DFT results

## Pd(IO3)2 [Pbca], Nd on Pd's site
r2SCAN+rVV10 with HSE06 band edges results
remark: further charges may be stable
zero phonon line (hole capture at charge 0): 2.05 eV
relaxation energy (hole capture at charge 0): 0.54 eV
mean phonon energy (hole capture at charge 0): 68 meV
lower bound on the Huang Rhys factor (hole capture at charge 0): 8.0
classical barrier to nonradiative capture (hole capture at charge 0): 1.05 eV
emission peak if radiative (hole capture at charge 0): 1.51 eV

## Mg3ZnO4 [R-3m], (01-15) surface, ending in half a plane of Zn over O
r2SCAN results
outer atoms move out from slab middle (Zn): -0.17 Å

## Gd$_{5}$Y$_{11}$O$_{24}$ [No. 1], (0 0 1) slab, top layer Y$_{3}$O$_{4}$, then GdO$_{2}$ and, on the other side, top layer O, then YO, O and Y$_{2}$O
r2SCAN results
mean surface energy: 1.31 J/m²
filled surface states above valence top: 0.26 eV
empty surface states below conduction bottom: 0.62 eV
mean tensile surface stress averaged over directions: 0.2 N/m

## MgHg$_{2}$S$_{3}$ [No. 44], vacancy on the sulfur sublattice (VS), site 4d at 0 0.16 0.25, in the growth that favours it most
r2SCAN+rVV10 with HSE06 band edges results
formation energy with Fermi level at valence band top (charge +2): -0.39 eV
formation energy with Fermi level at valence band top (charge 0): 1.44 eV
formation energy with Fermi level at valence band top (charge -1): 3.21 eV
formation energy with Fermi level at valence band top (charge -2): 4.83 eV

## YPd2Bi [Fm-3m], (100) surface, ending in half a plane of Pd over YBi
r2SCAN results
outer atoms move out from slab middle (Pd): -0.49 Å

## defect chalcopyrite ZnGa$_{2}$Se$_{4}$, (1 1 0) slab, top layer half a layer of GaSe$_{2}$, then Se, from the bulk band edges
r2SCAN results
ionization energy: 6.56 eV

## Sr3GeO5 [P4/ncc], Sr vacancy, site 8f at 0.06 0.94 0.25
r2SCAN with HSE06 band edges results
emission width at 300 K (electron capture at charge -1): 0.51 eV

## LaIr3Si7 [R-3c], (0001) surface, ending in La over 3 Si
r2SCAN results
work function: 3.27 eV

## Rb3Nb2Br9 [P63/mmc], (10-11) surface, ending in Br over Rb
r2SCAN+rVV10 results
surface energy: 0.22 J/m2

## D03 Fe3Ga [Fm-3m], (100) surface, ending in half a plane of Fe over FeGa
r2SCAN results
work function: 4.19 eV

## La$_{6}$WO$_{12}$ [No. 148], cobalt on the tungsten site (CoW)
r2SCAN with HSE06 band edges results
remark: further charges may be stable
unpaired electrons (charge +2): 3
unpaired electrons (charge +1): 4
unpaired electrons (charge -1): 2
unpaired electrons (charge -3): 4
unpaired electrons (charge -4): 3

## Cu6Zn3Sn3Se4S8 [Cm], (20-1) surface, ending in Cu6Se4S2 over Zn3Sn3S6, from the bulk band edges
HSE06 results
ionization energy: 6.12 eV

## InVO$_{4}$-V, tin on the indium site (Sn$_\text{In}$), in the growth that favours it most
r2SCAN with HSE06 band edges results
remark: further charges may be stable
formation energy with Fermi level in mid gap: -0.62 eV

## 2H-WS2 [P63/mmc], Cl on S's site next to interstitial H
r2SCAN results
binding energy (positive if they attract) (Cl_S(+1) + H_i(+1) → Cl_S–H_i(+2)): -0.35 eV
binding energy (positive if they attract) (Cl_S(0) + H_i(0) → Cl_S–H_i(0)): 0.95 eV
binding energy (positive if they attract) (Cl_S(0) + H_i(-1) → Cl_S–H_i(-1)): 0.82 eV

## HfSiO$_{4}$ [No. 141], aluminum on the silicon site paired with fluorine on the oxygen site (AlSi–FO)
PBE0 results
remark: Al_Si–F_O(-2) has rearranged away from the named sites; the host may rearrange around Al_Si–F_O(-2); the host may rearrange around F_O(-1)
binding energy (positive if they attract) (Al_Si(-1) + F_O(-1) → Al_Si–F_O(-2)): -0.73 eV

## HfMnSb$_{2}$ [No. 164], isolated Si impurity
r2SCAN results
remark: it replaces Sb
heat of solution at saturation: 1.20 eV
change of volume: -10.3 Å³ per solute atom